Ga4Pt5Mn (P4/mmm, no. 123) by HSE06 hybrid DFT => average DOS within approximately ±0.2 eV of the Fermi level 0.245 states/eV per atom, spin polarization ratio near the Fermi energy 5.67 %, maximum spin magnetic moment on a single atom 4.372 Bohr magnetons
Cd2Zn4Mo (I4/mmm, no. 139) by optB86b-vdW (remark: doubtful: the average over energy may be far from the value at the Fermi level itself, and can even change the other way) => average DOS within approximately ±0.2 eV of the Fermi level 0.732 states/eV per atom
In2ScTe4 (R-3m, no. 166) by optB88-vdW => average DOS within approximately ±0.2 eV of the Fermi level 0.499 states/eV per atom
Cu2EuSi2 (I4/mmm, no. 139), at a pressure of 8 GPa by rMS-RPBEl => average DOS within approximately ±0.2 eV of the Fermi level 1.147 states/eV per atom, spin polarization ratio near the Fermi energy 75.10 %, maximum spin magnetic moment on a single atom 6.406 Bohr magnetons
Pd2ScBaSb2 (P-3m1, no. 164) by DFT (PBEsol) => average DOS within approximately ±0.2 eV of the Fermi level 0.405 states/eV per atom
B20 CrGe (P213), -0.75% uniaxial strain along [111] by r2SCAN meta-GGA => average DOS within approximately ±0.2 eV of the Fermi level 0.537 states/eV per atom, spin polarization ratio near the Fermi energy -38.83 %, maximum spin magnetic moment on a single atom 2.090 Bohr magnetons
PdPt4 (C2/m), +0.5% uniaxial strain along [010] by DFT-LDA => average DOS within approximately ±0.2 eV of the Fermi level 1.903 states/eV per atom
Ru6Sc2C (Fm-3m, no. 225) by AM05 => average DOS within approximately ±0.2 eV of the Fermi level 1.448 states/eV per atom